With HSE06 (partly with r²SCAN force constants) + T-matrix and Boltzmann transport, we obtain for a Pb-for-C substitution (Pb_C) in 3C-silicon carbide in F-43m, #216 (q = +3, S = 3/2, without phonon–carrier scattering, n_def = 1×10²⁰ cm⁻³) (remark: the same calculation in r2SCAN missed its lab check on dopants that give free carriers; leaves out scattering by the defect's spin or reorientation; from a small supercell, whose images affect the defect strongly) a lattice thermal conductivity at 300 K with defect scattering from the mass difference only of 165 W/(m·K).
With HSE06 (partly with r²SCAN force constants) + T-matrix and Boltzmann transport, we obtain for a La-for-Ga substitution (La_Ga) in α-gallium oxide in R-3c, #167 (neutral, La relaxed off-center, defect concentration 1 × 10²⁰ cm⁻³, directionally averaged) (remark: the same calculation in r2SCAN missed its lab check; the change in the bonds probably reaches beyond the atoms calculated) a lattice thermal conductivity κ_L at 300 K for a boundary mean free path of 20 nm of 5.02 W/(m·K), a lattice thermal conductivity κ_L at 300 K for a boundary mean free path of 100 nm of 7.22 W/(m·K) and a lattice thermal conductivity κ_L at 300 K for a boundary mean free path of 1000 nm of 10.2 W/(m·K).
Calculations on a K-for-Si substitution (K_Si) in β-silicon nitride (K relaxed into a vacancy–K_i-like complex with q = -3, phonon–electron scattering omitted, directional avg.) with r²SCAN + T-matrix and Boltzmann transport (remark: this method missed its lab check on dopants that give free carriers; the defect's scattering is probably a little low; this method makes the pure crystal's conductivity far too high; rough, as a distortion around the defect is nearly unstable) yield a phononic thermal conductivity at 300 K with 1 × 10¹⁷ defects per cubic centimeter of 204 W/(m·K), a phonon thermal conductivity at 300 K and a defect density of 1 × 10¹⁸ cm⁻³ of 199 W/(m·K), a κ_L at 300 K with 1 × 10¹⁹ defects/cm³ of 162 W/(m·K) and a κ_ph (T = 300 K, N_def = 1 × 10²⁰ cm⁻³) of 77.4 W/(m·K).
With HSE06 (partly with r²SCAN force constants) + T-matrix and Boltzmann transport, we obtain for a B-for-In substitution (B_In) in indium gallium zinc oxide (ZnInGaO4) in R3m, #160 (ordered supercell, q = +3, 1 unpaired electron, off-site B, no phonon–carrier scattering, 1×10²⁰ cm⁻³, direction-averaged) (remark: the same calculation in r2SCAN missed its lab check on dopants that give free carriers; the defect's scattering is probably a little low; leaves out scattering by the defect's spin or reorientation; the real, disordered material conducts heat much less well) a lattice thermal conductivity κ_L at 300 K for a boundary mean free path of 20 nm of 4.34 W/(m·K), a lattice thermal conductivity κ_L at 300 K for a boundary mean free path of 100 nm of 6.69 W/(m·K) and a lattice thermal conductivity κ_L at 300 K for a boundary mean free path of 1000 nm of 10.5 W/(m·K).
With PBEsol (partly with r²SCAN force constants) + T-matrix and Boltzmann transport, we obtain for the C interstitial (C_i) in zinc-blende indium phosphide in F-43m, #216 (q = +2, n_def = 1 × 10²⁰ cm⁻³, no scattering by free carriers) (remark: the same calculation in r2SCAN missed its lab check on dopants that give free carriers; the defect's scattering is probably a little low; from a small supercell, whose images affect the defect strongly) a lattice thermal conductivity κ_L at 300 K for a boundary mean free path of 20 nm of 3.00 W/(m·K), a lattice thermal conductivity κ_L at 300 K for a boundary mean free path of 100 nm of 5.12 W/(m·K) and a lattice thermal conductivity κ_L at 300 K for a boundary mean free path of 1000 nm of 7.36 W/(m·K).
Calculations on substitutional I (I_Ge) in diamond-cubic germanium in Fd-3m, #227 (charge state +1, free-carrier scattering neglected) with HSE06 (partly with r²SCAN force constants) + T-matrix and Boltzmann transport (remark: the same calculation in r2SCAN missed its lab check on dopants that give free carriers; rough, as it's largely extrapolated to long waves; rough, as its electronic state depends on the k-points; the force constants are rough) yield a lattice part of the thermal conductivity at 300 K with 1 × 10²¹ defects per cm³ of 9.60 W/(m·K).
Calculations on substitutional Mo (Mo_C) in carbon (C) in Fd-3m, #227 (off-centre Mo configuration, q = +2, n_def = 1 × 10^20 cm^-3, phonon–electron scattering omitted) with PBEsol (partly with r²SCAN force constants) + T-matrix and Boltzmann transport (remark: the same calculation in r2SCAN missed its lab check on dopants that give free carriers; from a small supercell, whose images affect the defect strongly) yield a lattice thermal conductivity κ_L at 300 K for a boundary mean free path of 20 nm of 57.2 W/(m·K), a lattice thermal conductivity κ_L at 300 K for a boundary mean free path of 100 nm of 131 W/(m·K) and a lattice thermal conductivity κ_L at 300 K for a boundary mean free path of 1000 nm of 215 W/(m·K).
Calculations on substitutional Br (Br_Si) in diamond cubic silicon in Fd-3m, #227 (charge state +2, 1 unpaired electron, free-carrier scattering neglected) with r²SCAN + T-matrix and Boltzmann transport (remark: this method missed its lab check on dopants that give free carriers; leaves out scattering by the defect's spin or reorientation; rough, as an atom is too loosely held to be harmonic) yield a phononic thermal conductivity at 300 K with 1 × 10¹⁷ defects per cubic centimeter of 163 W/(m·K), a phonon thermal conductivity at 300 K and a defect density of 1 × 10¹⁸ cm⁻³ of 154 W/(m·K), a κ_L at 300 K with 1 × 10¹⁹ defects/cm³ of 117 W/(m·K) and a κ_ph (T = 300 K, N_def = 1 × 10²⁰ cm⁻³) of 55.4 W/(m·K).
With r²SCAN + T-matrix and Boltzmann transport, we obtain for Fe on B's site in BN in F-43m (charge -2, 3 unpaired electrons, no free-carrier scattering, 1e20 defects/cm³) (remark: this method missed its lab check on dopants that give free carriers; the defect's scattering is probably a little low; leaves out scattering by the defect's spin or reorientation) a lattice thermal conductivity κ_L at 300 K for a boundary mean free path of 20 nm of 52.7 W/(m·K), a lattice thermal conductivity κ_L at 300 K for a boundary mean free path of 100 nm of 121 W/(m·K) and a lattice thermal conductivity κ_L at 300 K for a boundary mean free path of 1000 nm of 203 W/(m·K).
Calculations on the P interstitial (P_i) in w-aluminum nitride (charge state +5, free-carrier scattering neglected, defect concentration 1 × 10²⁰ cm⁻³, directionally averaged) with r²SCAN + T-matrix and Boltzmann transport (remark: this method missed its lab check on dopants that give free carriers; the defect's scattering is probably a little low; its structure depends on the supercell's size) yield a lattice thermal conductivity κ_L at 300 K for a boundary mean free path of 20 nm of 20.8 W/(m·K), a lattice thermal conductivity κ_L at 300 K for a boundary mean free path of 100 nm of 37.9 W/(m·K) and a lattice thermal conductivity κ_L at 300 K for a boundary mean free path of 1000 nm of 70.1 W/(m·K).
With r²SCAN + T-matrix and Boltzmann transport, we obtain for a Cu-for-Ga substitution (Cu_Ga) in wurtzite gallium nitride (charge state 0, 2 unpaired spins, isotropic average) (remark: this method missed its lab check; leaves out scattering by the defect's spin or reorientation; rough, as it's largely extrapolated to long waves; rough, as its electronic state depends on the k-points) a lattice part of the thermal conductivity at 300 K with 1 × 10²¹ defects per cm³ of 37.4 W/(m·K).
Calculations on a vacancy on the O sublattice of monoclinic zirconia (orientation-averaged, tetracoordinated oxygen site, charge-neutral) with r²SCAN + T-matrix and Boltzmann transport (remark: this method missed its lab check; the host's anharmonic force constants fit less well than usual; a lower structure may have been missed; this charge state may not be the stable one) yield a phononic thermal conductivity at 300 K with 1 × 10¹⁷ defects per cubic centimeter of 10.8 W/(m·K), a phonon thermal conductivity at 300 K and a defect density of 1 × 10¹⁸ cm⁻³ of 10.8 W/(m·K), a κ_L at 300 K with 1 × 10¹⁹ defects/cm³ of 10.7 W/(m·K), a κ_ph (T = 300 K, N_def = 1 × 10²⁰ cm⁻³) of 10.3 W/(m·K) and a lattice part of the thermal conductivity at 300 K with 1 × 10²¹ defects per cm³ of 7.84 W/(m·K).
Calculations on Ta on Al's site in AlSb in F-43m (neutral, 2 unpaired electrons, 1e20 defects/cm³) with r²SCAN + T-matrix and Boltzmann transport (remark: this method missed its lab check; leaves out scattering by the defect's spin or reorientation) yield a lattice thermal conductivity κ_L at 300 K for a boundary mean free path of 20 nm of 4.56 W/(m·K), a lattice thermal conductivity κ_L at 300 K for a boundary mean free path of 100 nm of 9.31 W/(m·K) and a lattice thermal conductivity κ_L at 300 K for a boundary mean free path of 1000 nm of 15.9 W/(m·K).
Calculations on Pd on Mg's site in MgO in Fm-3m (neutral, 2 unpaired electrons, 1e20 defects/cm³) with r²SCAN + T-matrix and Boltzmann transport (remark: this method missed its lab check; leaves out scattering by the defect's spin or reorientation) yield a lattice thermal conductivity at 300 K with defect scattering from the mass difference only of 44.0 W/(m·K) and a κ_lat at 300 K with the defect modeled as a pure force-constant perturbation of 48.9 W/(m·K).
Calculations on a La-for-In substitution (La_In) in bixbyite indium oxide (+2 charge state on the C2 indium site, excluding phonon scattering by free carriers) with r²SCAN + T-matrix and Boltzmann transport (remark: this method missed its lab check on dopants that give free carriers; the defect's scattering is probably a little low; rough, as it's largely extrapolated to long waves; rough, as an atom is too loosely held to be harmonic) yield a lattice part of the thermal conductivity at 300 K with 1 × 10²¹ defects per cm³ of 3.38 W/(m·K).
Calculations on a Co-for-Sn substitution (Co_Sn) in rutile tin dioxide in P42/mnm, #136 (charge q = 0, spin moment 1 μ_B, n_def = 1×10²⁰ cm⁻³, orientationally averaged) with HSE06 (partly with r²SCAN force constants) + T-matrix and Boltzmann transport (remark: the same calculation in r2SCAN missed its lab check; leaves out scattering by the defect's spin or reorientation) yield a lattice thermal conductivity κ_L at 300 K for a boundary mean free path of 20 nm of 10.8 W/(m·K), a lattice thermal conductivity κ_L at 300 K for a boundary mean free path of 100 nm of 19.9 W/(m·K) and a lattice thermal conductivity κ_L at 300 K for a boundary mean free path of 1000 nm of 31.4 W/(m·K).
Calculations on Sb on Zn's site in wurtzite ZnO in P63mc (charge +2, 1 unpaired electron, no free-carrier scattering, 1e20 defects/cm³, averaged over directions) with HSE06 (partly with r²SCAN force constants) + T-matrix and Boltzmann transport (remark: the same calculation in r2SCAN missed its lab check on dopants that give free carriers; the defect's scattering is probably a little low; leaves out scattering by the defect's spin or reorientation) yield a κ_lat at 300 K with the defect modeled as a pure force-constant perturbation of 20.8 W/(m·K).
With r²SCAN + T-matrix and Boltzmann transport, we obtain for a C-for-O substitution (C_O) in rutile germanium dioxide in P42/mnm, #136 (charge state -1, 1 unpaired electron, free-carrier scattering neglected, defect concentration 1×10²⁰ cm⁻³, directionally averaged) (remark: this method missed its lab check on dopants that give free carriers; the defect's scattering is probably a little low; leaves out scattering by the defect's spin or reorientation) a κ_lat at 300 K with the defect modeled as a pure force-constant perturbation of 48.9 W/(m·K).
With PBEsol (partly with r²SCAN force constants) + T-matrix and Boltzmann transport, we obtain for Cr on In's site in zinc-blende InAs in F-43m (charge +1, 2 unpaired electrons, no free-carrier scattering, 1e20 defects/cm³) (remark: the same calculation in r2SCAN missed its lab check on dopants that give free carriers; the defect's scattering is probably a little low; leaves out scattering by the defect's spin or reorientation; the host's gap nearly or wholly closes in this functional; sensitive to a small gap between the defect's levels) a κ_lat at 300 K with the defect modeled as a pure force-constant perturbation of 14.8 W/(m·K).
Calculations on Ge on As's site in zinc-blende AlAs in F-43m (charge +1, 2 unpaired electrons, no free-carrier scattering, 1e20 defects/cm³) with PBEsol (partly with r²SCAN force constants) + T-matrix and Boltzmann transport (remark: the same calculation in r2SCAN missed its lab check on dopants that give free carriers; the defect's scattering is probably a little low; leaves out scattering by the defect's spin or reorientation; rough, as its electronic state depends on the k-points; sensitive to a small gap between the defect's levels) yield a κ_lat at 300 K with the defect modeled as a pure force-constant perturbation of 32.6 W/(m·K).
With r²SCAN + T-matrix and Boltzmann transport, we obtain for a vanadium-for-Al substitution in α-alumina in R-3c, #167 (charge state 0, 2 unpaired spins, defect concentration 1e20 cm⁻³, isotropic average) (remark: this method missed its lab check; leaves out scattering by the defect's spin or reorientation) a lattice thermal conductivity κ_L at 300 K for a boundary mean free path of 20 nm of 12.3 W/(m·K), a lattice thermal conductivity κ_L at 300 K for a boundary mean free path of 100 nm of 20.5 W/(m·K) and a lattice thermal conductivity κ_L at 300 K for a boundary mean free path of 1000 nm of 30.3 W/(m·K).
With PBEsol (partly with r²SCAN force constants) + T-matrix and Boltzmann transport, we obtain for a C-for-Be substitution (C_Be) in wurtzite beryllium oxide in P63mc, #186 (charge state -2, off-site C (interstitial–vacancy-like), free-carrier scattering neglected, defect concentration 1×10²⁰ cm⁻³, directionally averaged) (remark: the same calculation in r2SCAN missed its lab check on dopants that give free carriers; the defect's scattering is probably a little low) a lattice thermal conductivity κ_L at 300 K for a boundary mean free path of 20 nm of 36.3 W/(m·K), a lattice thermal conductivity κ_L at 300 K for a boundary mean free path of 100 nm of 65.5 W/(m·K) and a lattice thermal conductivity κ_L at 300 K for a boundary mean free path of 1000 nm of 95.5 W/(m·K).
With PBEsol (partly with r²SCAN force constants) + T-matrix and Boltzmann transport, we obtain for the Ti interstitial (Ti_i) in cubic boron phosphide (q = +1, S = 3/2, without phonon–carrier scattering, n_def = 1×10²⁰ cm⁻³) (remark: the same calculation in r2SCAN missed its lab check on dopants that give free carriers; leaves out scattering by the defect's spin or reorientation) a lattice thermal conductivity κ_L at 300 K with the defect modeled as a massless force-constant perturbation of 261 W/(m·K).
Calculations on a vacancy on the Zn sublattice of zinc-blende ZnSe in F-43m, #216 (q = -2, n_def = 1 × 10²⁰ cm⁻³, no scattering by free carriers) with r²SCAN + T-matrix and Boltzmann transport (remark: this method missed its lab check on dopants that give free carriers; the defect's scattering is probably a little low; a lower structure may have been missed; this charge state may not be the stable one) yield a lattice thermal conductivity κ_L at 300 K for a boundary mean free path of 20 nm of 3.16 W/(m·K), a lattice thermal conductivity κ_L at 300 K for a boundary mean free path of 100 nm of 5.41 W/(m·K) and a lattice thermal conductivity κ_L at 300 K for a boundary mean free path of 1000 nm of 8.49 W/(m·K).
Calculations on a C-for-In substitution (C_In) in wurtzite indium nitride (q = +1, C displaced from the lattice site, without electron-phonon scattering, isotropic average) with PBEsol (partly with r²SCAN force constants) + T-matrix and Boltzmann transport (remark: the same calculation in r2SCAN missed its lab check on dopants that give free carriers; the defect's scattering is probably a little low; rough, as it's largely extrapolated to long waves; from a small supercell, whose images affect the defect strongly; the host's gap nearly or wholly closes in this functional) yield a lattice part of the thermal conductivity at 300 K with 1 × 10²¹ defects per cm³ of 7.14 W/(m·K).